When rhombohedral Sr2Mn(BO3)2 (space group R-3m) is calculated with r2SCAN+U, the principal component of the electric field gradient at the oxygen site is -6.00 ×10²¹ V/m², the EFG asymmetry parameter η at the O site is 0.62, the modulus of the oxygen nuclear quadrupole coupling e²Qq/h is 3.72 MHz and the highest O NQR frequency is 1.05 MHz.
We ran r2SCAN+rVV10 on hexagonal Ba2RhZn (space group P6_3/mmc) and found that its principal component of the electric field gradient at the barium site is -5.27 ×10²¹ V/m², its EFG asymmetry parameter η at the Ba site is 0.00, its modulus of the barium nuclear quadrupole coupling e²Qq/h is 30.1 MHz, its highest Ba NQR frequency is 15.0 MHz, its principal component of the electric field gradient at the rhodium site is 6.97 ×10²¹ V/m² and its EFG asymmetry parameter η at the Rh site is 0.00.
We ran r2SCAN+rVV10 on monoclinic C14H14Br2N4Pb (space group P2/c) and found that its principal component of the electric field gradient at the lead site is 2.44 ×10²¹ V/m², its EFG asymmetry parameter η at the Pb site is 0.91, its principal component of the electric field gradient at the bromine site is -9.90 ×10²¹ V/m², its EFG asymmetry parameter η at the Br site is 0.51, its modulus of the bromine nuclear quadrupole coupling e²Qq/h is 73.9 MHz and its highest Br NQR frequency is 38.5 MHz.
When Ba2USe2S2 (space group I4/mmm) is calculated with r2SCAN+rVV10, the principal component of the electric field gradient at the sulfur site is -3.11 ×10²¹ V/m², the EFG asymmetry parameter η at the S site is 0.52, the modulus of the sulfur nuclear quadrupole coupling e²Qq/h is 5.22 MHz and the highest S NQR frequency is 2.73 MHz.
We ran r2SCAN meta-GGA on tetragonal TaMoRh6 (space group P4/mmm) and found that its principal component of the electric field gradient at the tantalum site is -1.24 ×10²¹ V/m², its EFG asymmetry parameter η at the Ta site is 0.00, its modulus of the tantalum nuclear quadrupole coupling e²Qq/h is 95.3 MHz, its highest Ta NQR frequency is 20.4 MHz, its principal component of the electric field gradient at the molybdenum site is 0.73 ×10²¹ V/m² and its EFG asymmetry parameter η at the Mo site is 0.00.
When Cu2HgSiSe3S (space group Cm) is calculated with r2SCAN meta-GGA, the principal component of the electric field gradient at the copper site is -1.54 ×10²¹ V/m², the EFG asymmetry parameter η at the Cu site is 0.37, the modulus of the copper nuclear quadrupole coupling e²Qq/h is 8.20 MHz, the highest Cu NQR frequency is 4.19 MHz, the principal component of the electric field gradient at the silicon site is -0.59 ×10²¹ V/m² and the EFG asymmetry parameter η at the Si site is 0.78.
We ran r2SCAN meta-GGA on orthorhombic MgRuCuGa (space group Pmmm) and found that its principal component of the electric field gradient at the magnesium site is 1.63 ×10²¹ V/m², its EFG asymmetry parameter η at the Mg site is 0.16, its modulus of the magnesium nuclear quadrupole coupling e²Qq/h is 7.83 MHz, its highest Mg NQR frequency is 2.34 MHz, its principal component of the electric field gradient at the ruthenium site is -1.45 ×10²¹ V/m² and its EFG asymmetry parameter η at the Ru site is 0.80.
When monoclinic Rb3La2NpTe6 (space group C2/m) is calculated with r2SCAN+rVV10, the principal component of the electric field gradient at the lanthanum site is 2.03 ×10²¹ V/m², the EFG asymmetry parameter η at the La site is 0.12, the modulus of the lanthanum nuclear quadrupole coupling e²Qq/h is 10.1 MHz and the highest La NQR frequency is 2.16 MHz.
When Li2ZrGeS4 (space group P2/m) is calculated with r2SCAN meta-GGA, the principal component of the electric field gradient at the zirconium site is -6.28 ×10²¹ V/m², the EFG asymmetry parameter η at the Zr site is 0.13, the modulus of the zirconium nuclear quadrupole coupling e²Qq/h is 26.7 MHz, the highest Zr NQR frequency is 7.99 MHz, the principal component of the electric field gradient at the germanium site is 1.65 ×10²¹ V/m² and the EFG asymmetry parameter η at the Ge site is 0.23.
We ran r2SCAN meta-GGA on YPd7Bi2 (space group I4/mmm) and found that its principal component of the electric field gradient at the yttrium site is -0.73 ×10²¹ V/m², its EFG asymmetry parameter η at the Y site is 0.00, its principal component of the electric field gradient at the bismuth site is -19.5 ×10²¹ V/m², its EFG asymmetry parameter η at the Bi site is 0.00, its modulus of the bismuth nuclear quadrupole coupling e²Qq/h is 199 MHz and its highest Bi NQR frequency is 33.2 MHz.
We ran r2SCAN meta-GGA on orthorhombic ZrTi2Rh2In3 (space group Amm2) and found that its principal component of the electric field gradient at the zirconium site is 7.90 ×10²¹ V/m², its EFG asymmetry parameter η at the Zr site is 0.28, its modulus of the zirconium nuclear quadrupole coupling e²Qq/h is 33.6 MHz, its highest Zr NQR frequency is 9.94 MHz, its principal component of the electric field gradient at the titanium site is 3.46 ×10²¹ V/m² and its EFG asymmetry parameter η at the Ti site is 0.35.
When rhombohedral Sr6YFe(BO3)6 (space group R-3) is calculated with r2SCAN+U, the principal component of the electric field gradient at the iron site is 1.18 ×10²¹ V/m², the EFG asymmetry parameter η at the Fe site is 0.00, the principal component of the electric field gradient at the boron site is 2.67 ×10²¹ V/m², the EFG asymmetry parameter η at the B site is 0.20, the modulus of the boron nuclear quadrupole coupling e²Qq/h is 2.62 MHz and the highest B NQR frequency is 1.32 MHz.
When tetragonal MgTiRhIn (space group P4mm) is calculated with r2SCAN meta-GGA, the principal component of the electric field gradient at the magnesium site is 0.36 ×10²¹ V/m², the EFG asymmetry parameter η at the Mg site is 0.00, the modulus of the magnesium nuclear quadrupole coupling e²Qq/h is 1.73 MHz, the highest Mg NQR frequency is 0.518 MHz, the principal component of the electric field gradient at the titanium site is 2.47 ×10²¹ V/m² and the EFG asymmetry parameter η at the Ti site is 0.00.
We ran r2SCAN meta-GGA on orthorhombic BaSrH2Se (space group Cmcm) and found that its principal component of the electric field gradient at the selenium site is 5.16 ×10²¹ V/m² and its EFG asymmetry parameter η at the Se site is 0.58.
We ran r2SCAN meta-GGA on tetragonal AcFeTh2N5 (space group I4/mcm) and found that its principal component of the electric field gradient at the iron site is 8.87 ×10²¹ V/m², its EFG asymmetry parameter η at the Fe site is 0.07, its principal component of the electric field gradient at the actinium site is -15.0 ×10²¹ V/m², its EFG asymmetry parameter η at the Ac site is 0.36, its principal component of the electric field gradient at the thorium site is -29.7 ×10²¹ V/m² and its EFG asymmetry parameter η at the Th site is 0.45.
When Y3InS (space group Pnma) is calculated with r2SCAN+rVV10, the principal component of the electric field gradient at the indium site is 13.9 ×10²¹ V/m², the EFG asymmetry parameter η at the In site is 0.41, the modulus of the indium nuclear quadrupole coupling e²Qq/h is 259 MHz, the highest In NQR frequency is 42.5 MHz, the principal component of the electric field gradient at the sulfur site is 0.81 ×10²¹ V/m² and the EFG asymmetry parameter η at the S site is 0.35.
When orthorhombic GdMn12 (space group Imm2) is calculated with r2SCAN meta-GGA, the principal component of the electric field gradient at the gadolinium site is 5.63 ×10²¹ V/m², the EFG asymmetry parameter η at the Gd site is 0.11, the modulus of the gadolinium nuclear quadrupole coupling e²Qq/h is 173 MHz and the highest Gd NQR frequency is 86.5 MHz.
We ran r2SCAN meta-GGA on monoclinic La8RhCu2 (space group C2/m) and found that its principal component of the electric field gradient at the rhodium site is -4.22 ×10²¹ V/m², its EFG asymmetry parameter η at the Rh site is 0.74, its principal component of the electric field gradient at the copper site is -2.27 ×10²¹ V/m², its EFG asymmetry parameter η at the Cu site is 0.51, its modulus of the copper nuclear quadrupole coupling e²Qq/h is 12.1 MHz and its highest Cu NQR frequency is 6.29 MHz.
When monoclinic K3Bi2InS6 (space group C2/m) is calculated with r2SCAN+rVV10, the principal component of the electric field gradient at the bismuth site is 1.96 ×10²¹ V/m², the EFG asymmetry parameter η at the Bi site is 0.05, the modulus of the bismuth nuclear quadrupole coupling e²Qq/h is 20.0 MHz, the highest Bi NQR frequency is 3.33 MHz, the principal component of the electric field gradient at the indium site is 1.28 ×10²¹ V/m² and the EFG asymmetry parameter η at the In site is 0.19.
We ran r2SCAN meta-GGA on cubic SrNi4Sb12 (space group Im-3) and found that its principal component of the electric field gradient at the strontium site is 0.00 ×10²¹ V/m², its principal component of the electric field gradient at the nickel site is -0.76 ×10²¹ V/m², its EFG asymmetry parameter η at the Ni site is 0.00, its modulus of the nickel nuclear quadrupole coupling e²Qq/h is 2.99 MHz, its highest Ni NQR frequency is 1.50 MHz and its principal component of the electric field gradient at the antimony site is -8.60 ×10²¹ V/m².
We ran r2SCAN meta-GGA on tetragonal lanthanum oxychloride and found that its principal component of the electric field gradient at the lanthanum site is 5.90 ×10²¹ V/m², its EFG asymmetry parameter η at the La site is 0.00, its modulus of the lanthanum nuclear quadrupole coupling e²Qq/h is 29.4 MHz, its highest La NQR frequency is 6.30 MHz, its principal component of the electric field gradient at the oxygen site is 0.169 ×10²¹ V/m² and its EFG asymmetry parameter η at the O site is 0.00.
We ran r2SCAN meta-GGA on orthorhombic GdRu2SiC (space group Cmcm) and found that its principal component of the electric field gradient at the gadolinium site is -2.85 ×10²¹ V/m², its EFG asymmetry parameter η at the Gd site is 0.22, its modulus of the gadolinium nuclear quadrupole coupling e²Qq/h is 87.4 MHz, its highest Gd NQR frequency is 44.1 MHz, its principal component of the electric field gradient at the ruthenium site is -8.12 ×10²¹ V/m² and its EFG asymmetry parameter η at the Ru site is 0.48.
We ran r2SCAN meta-GGA on orthorhombic Zr6PdZn5 (space group Immm) and found that its principal component of the electric field gradient at the palladium site is -0.70 ×10²¹ V/m², its EFG asymmetry parameter η at the Pd site is 0.70, its modulus of the palladium nuclear quadrupole coupling e²Qq/h is 11.2 MHz and its highest Pd NQR frequency is 3.12 MHz.
When tetragonal ReAlGe (space group I4mm) is calculated with r2SCAN meta-GGA, the principal component of the electric field gradient at the rhenium site is -19.3 ×10²¹ V/m², the EFG asymmetry parameter η at the Re site is 0.00, the modulus of the rhenium nuclear quadrupole coupling e²Qq/h is 906 MHz, the highest Re NQR frequency is 272 MHz, the principal component of the electric field gradient at the aluminum site is -1.79 ×10²¹ V/m² and the EFG asymmetry parameter η at the Al site is 0.00.